Simulation summary

compound & space group & expt. & method & remark & magnetic moment per atom [Bohr magnetons per atom] \\
\hline
GdMnRuH6 & F-43m & - & DFT-r2SCAN & - & 0.3 \\
Cs2NaPd3Tl4 & R3m & - & DFT-r2SCAN & - & 0.1 \\
Li$_{2}$GdGaSe$_{4}$ (lithium gadolinium gallium selenide) & I-42m & - & r2SCAN+rVV10 & - & 0.0 \\
Ca$_{4}$GdO$_{10}$B$_{3}$ & Cm & - & DFT-PBE & - & 0.0 \\
Li3Cu2Ga5Se10 & C222 & - & r2SCAN+rVV10 & - & 0.0 \\
La$_{4}$Hf$_{3}$O$_{12}$ (lanthanum hafnium oxide) & R-3 & - & DFT-PBE & - & 0.0 \\
NASICON-type Zr$_{2}$Na$_{4}$Si$_{3}$O$_{12}$ & - & - & DFT-r2SCAN & - & 0.0 \\
CsFe2F7 & Amm2 & - & r2SCAN+U & - & 0.0 \\
Pr-Mg-Co compound PrMgCo$_{4}$ & F-43m & - & DFT-r2SCAN & 4f moments left out & 0.9 \\
TiAl2Si & I4/mmm & - & DFT-r2SCAN & - & 0.0 \\
CsBeHBr2 & P212121 & - & r2SCAN+rVV10 & - & 0.0 \\
K$_{2}$HgS$_{2}$ (potassium mercury sulfide) & Pbcm & - & DFT-r2SCAN & - & 0.0 \\
Ra4TiSi3O12 & Pm & - & DFT-HSE06 & - & 0.0 \\
K$_{2}$CuMoF$_{6}$ (potassium copper molybdenum fluoride) & P2$_{1}$/c & - & r2SCAN+U & the magnetic order is undecided & 0.3 \\
Y-Au-Bi compound YAuBi & Pnma & - & DFT-r2SCAN & - & 0.0 \\
SrAg$_{2}$Ta$_{2}$O$_{7}$ (strontium silver tantalum oxide) & I4/mmm & - & r2SCAN+rVV10 & - & 0.0 \\
Tb-Cu-Al compound TbCuAl & Imma & TbCuAl (Fe2P type, P-62m): saturation moment per atom 2.47 μB (printed per rare-earth atom) & DFT-r2SCAN & 4f moments left out & 0.0 \\
Mn$_{3}$Fe$_{2}$O$_{8}$ (manganese iron oxide) & C2/m & - & r2SCAN+U & - & 0.0 \\
CaCO3 & C2/c & - & DFT-r2SCAN & - & 0.0 \\
MgO$_{2}$ (magnesium oxide) & I4/mcm & - & r2SCAN+rVV10 & - & 0.0 \\
Rb$_{2}$PdS$_{6}$ (rubidium palladium sulfide) & I4/m & - & r2SCAN+rVV10 & - & 0.0 \\
MoSmO$_{4}$Cl & C2/m & - & DFT-r2SCAN & 4f moments left out & 0.0 \\
CsTiTe$_{2}$ (cesium titanium telluride) & C2/c & - & DFT-r2SCAN & the magnetic order is undecided & 0.2 \\
Ra$_{2}$MgMoO$_{6}$ (radium magnesium molybdenum oxide) & R-3m & - & r2SCAN+rVV10 & - & 0.0 \\